| Formula | Method | Remark | Reaction energy (each species adsorbed separately) [eV] |
|---|---|---|---|
| the reaction Mo(CH2CHCH2)Cp(CO)2* + O* → Mo(CH2CHCH2)Cp(CO)* + CO2* on Mo(111) | rev-vdW-DF2 | this method puts whole depositions too far uphill; an adsorbate's ring lies on the surface, and has nearly left its metal | 0.10 |
| CH3CC* dissociation to CH2CC* + H* on the Ti5Si3(0001) surface exposing both Si and Ti | optB88-vdW//rev-vdW-DF2 | not checked against measurements; the program warned about an electronic state | -0.19 |
| the reaction Al(CH3CH(CH2)CH3)2(MeCp)* → Al(CH3CH(CH2)CH3)(MeCp)* + CH3CH(CH2)CH3* on Al-terminated D023-ZrAl3(110) | rev-vdW-DF2 | this method puts whole depositions too far uphill | -0.56 |
| dissociation step Mo(NH2)(PF3)(ad) → Mo(NH2)(ad) + PF3(ad) on β-Mo2N(001) with mixed Mo/N termination | rev-vdW-DF2 | this method puts whole depositions too far uphill | 0.38 |